Simulation summary

* cubic scandia, vacancy–zirconium complex (V<sub>Sc</sub>–Zr<sub>Sc</sub>), charge -2, on the Sc site with 6 O at 2.12 Å and the Sc site with 6 O at 2.08 to 2.16 Å: DFT (r2SCAN) Bader charge of O (one atom 3.1 Å from the defect's centre) -1.39 e, Bader charge of O (one atom 3.6 Å from the defect's centre) -1.39 e, Bader charge of O (one atom 3.7 Å from the defect's centre) -1.31 e, Bader charge of O (one atom 3.8 Å from the defect's centre) -1.31 e, Bader charge of Sc (mean over 2 atoms 4.2 Å from the defect's centre) 2.06 e, Bader charge of Sc (one atom 4.8 Å from the defect's centre) 2.06 e
* amorphous oxide with a metal composition of In:Ga:Zn = 10:1:1, In atom (bonded to 5 O; 3.18 Å from the defect) at interstitial H (charge -1; as a hydroxyl; nearest metals In at 2.5 Å, In at 2.7 Å, In at 2.8 Å, Ga at 2.8 Å and Ga at 2.9 Å): DFT (r2SCAN) (remark: not checked against measurements; a learned potential made the glass; it may ionize in a larger cell; metals trap two of the electrons, and in HSE06 such forms are almost never as stable as charge +1; without the cell's charged background, about 0.2 eV higher per unit of positive charge; with the core hole its sign may differ) initial-state In 1s binding-energy shift (relative to its element's mean in the defect-free film) 0.40 eV, initial-state In 1s binding-energy shift (relative to the same atom without the defect) -0.16 eV
* gaseous SiCl(NCO), name: chloro(isocyanato)silicon: binary-encounter-Bethe (BEB) theory on G0W0 levels//ωB97X-D3(BJ) (remark: not checked against measurements) total electron-impact ionization cross section at 70 eV 11.0 Å², total electron-impact ionization cross section at 100 eV 10.7 Å², total electron-impact ionization cross section at 200 eV 8.55 Å², total electron-impact ionization cross section at 500 eV 5.04 Å², total electron-impact ionization cross section at 1000 eV 3.06 Å²
* OH-terminated m-HfO<sub>2</sub>(001) (7.6 bridging OH nm⁻²), C atom (in C12H29N3Ta; bonded to 3 H and C; one of 7 alike) of the adsorbed product of the step O-H* + Ta(NtBu)(NEt2)3 → O-Ta(NtBu)(NEt2)2* + HNEt2, coverage 0.95 per nm²: PBEsol ΔSCF on r2SCAN+rVV10 geometries (remark: not checked against measurements; the product may have lower forms) core-level C 1s binding-energy shift (relative to C bonded to 3 H and C in gaseous Ta(NtBu)(NEt2)3, C-C 1.53 Å) -0.21 eV
* uncoated RuO<sub>2</sub>(110) substrate, ordered monolayer of the sulfonic acid C6H6O3S (R-SO3H → RSO3* + H*, R = phenyl, H* on a surface anion), 3.4 molecules per nm², 2 per cell: rev-vdW-DF2 (remark: r2SCAN+rVV10's magnetism here may be an artefact; without spin, though the layer may be magnetic) mean number of bonds to the surface 1.5 per molecule, mean bond length from the molecule's O to the surface's Ru 2.08 Å
* β-Si<sub>3</sub>N<sub>4</sub>(0001) with respective OH and NH surface densities of 6.0 and 6.0 nm⁻², reaction O-H* + InMe3 → O-InMe2* + CH4 (first ligand exchange), 1.50 nm² cell: HSE06-D3(BJ)//r2SCAN+rVV10 with a ωB97M-V cluster correction (remark: r2SCAN+rVV10 missed its lab check on barriers) activation barrier (from the adsorbed state) 0.77 eV, transition-state energy (relative to the separated reactants) -0.11 eV, reverse barrier (from the adsorbed products) 1.66 eV, overall barrier (largest rise from any state to a later one, desorption included) 0.77 eV
* splitting of surface-bound CHCCHCC into surface-bound CCCHCC and H on the Al/Co-terminated (110) face of CoAl already carrying 3.3 adsorbed iodine atoms per square nanometer, 0.91 nm² cell: harmonic transition-state theory on RPBE//rev-vdW-DF2 (remark: the barrier may be too high, as the path starts above the reactants' lowest state) log10 of the forward rate constant in s⁻¹ (200 °C) 1.4, log10 of the forward rate constant in s⁻¹ (300 °C) 3.5, log10 of the forward rate constant in s⁻¹ (400 °C) 5.0, log10 of the backward rate constant in s⁻¹ (300 °C, per site at unit coverages) 4.1
* bare InP(110), band of the antisymmetric Hf-Cl stretch of Cl bonded to Hf and In (one mode per cell) at the reacting site after the step HfCl4 → HfCl3* + Cl*, 1.5 nm² cell: r2SCAN+rVV10 (remark: the product may have lower forms) mean length of the stretching bonds 2.337 Å